Computed values

r2SCAN+rVV10 gives a marcasite-type NiSb2(110)/orthorhombic BaMgF4(010) stack (remark: this method failed a lab check: work of separation) a work of separation of 0.296 J/m². r2SCAN+rVV10 with HSE06 band edges predicts that cubic Ge(100) with a tetragonal MnO2(100) overlayer has a VBO (MnO2 relative to Ge) of -1.79 eV and a CBO (MnO2 relative to Ge) of -0.691 eV. r2SCAN+rVV10 with HSE06 band edges gives a WSSe/PtSe2 heterobilayer a CBO (WSSe relative to PtSe2) of 0.725 eV. r2SCAN+rVV10 with HSE06 band edges predicts that cation-ordered rock-salt Li3NbO4(110) with a trigonal GeO2(10-11) overlayer has a VBO (GeO2 relative to Li3NbO4) of -1.19 eV and a CBO (GeO2 relative to Li3NbO4) of -1.24 eV. r2SCAN+rVV10 predicts that a hexagonal CuS(0001)/hexagonal BN(0001) stack has a minimum distance across the interface d_min of 2.90 Å. r2SCAN+rVV10 with HSE06 band edges predicts that tetragonal Ba2OTe(001) with a cubic ZnSe(100) overlayer has a VBO (ZnSe relative to Ba2OTe) of 0.375 eV and a CBO (ZnSe relative to Ba2OTe) of 0.301 eV. r2SCAN+rVV10 predicts that P63/mmc Cd(0001) on Fd-3m LiGa(111) has a work of separation of 1.02 J/m², a minimum distance across the interface d_min of 2.68 Å and a contact potential of 0.854 eV. r2SCAN+rVV10 with HSE06 band edges predicts that the Cu3Au(111)/GeSe monolayer contact (remark: this method failed a lab check: a barrier's change between two contacts, against spectra) has an electron Schottky barrier of 0.988 eV and a hole Schottky barrier of 0.882 eV. r2SCAN+rVV10 with HSE06 band edges predicts that tetragonal Pb2ZrTiO6(110) [perovskite (100)] with a cubic Ge(100) overlayer has a VBO (Ge relative to Pb2ZrTiO6) of 2.95 eV. r2SCAN predicts that Ta4GaSi [P4/mcc, No. 124] has a MCIA on AlN(0001) (mismatch ≤ 2%) of 100 Å² and a strain ε at the optimal simple lattice match with AlN(0001) of 5.9 %. r2SCAN+rVV10 gives the Sr(001)/V2C(110) (ζ-Fe2N type) interface a work of separation of 2.00 J/m², a work of adhesion (limited to the metal's work of cohesion) of 0.837 J/m², a contact angle of 0 degrees and an equilibrium interfacial distance d_0 of 1.93 Å. r2SCAN predicts that the Ti3In/a-Al2O3 interface (remark: a learned potential made the glass) has a metal work function after separation from the dielectric of 3.73 eV and a W_sep (unrelaxed) of 1.93 J/m². r2SCAN+rVV10 with HSE06 band edges predicts that the cubic TmMg(100)/cubic LaP(100) contact (remark: this method failed a lab check: a barrier's change between two metals on one substrate; 4f levels left out) has an electron Schottky barrier of -0.518 eV and a hole Schottky barrier of 0.592 eV. r2SCAN+rVV10 predicts that a cubic SrS(100)/cubic Na2Se(111) stack has a work of separation of 0.485 J/m², a minimum distance across the interface d_min of 2.72 Å and an interface dipole potential of 0.326 eV. r2SCAN+rVV10 predicts that a fcc Pt(100)/CsCl-type TlCl(100) stack has a minimum distance across the interface d_min of 2.77 Å and an interface dipole potential of 1.90 eV. r2SCAN+rVV10 gives Cmcm Ca3VN3(100) on Pmc21 ScAlN2(010) [wurtzite (10-10)] a work of separation of 1.71 J/m², a minimum distance across the interface d_min of 2.25 Å and an interface dipole potential of -0.488 eV.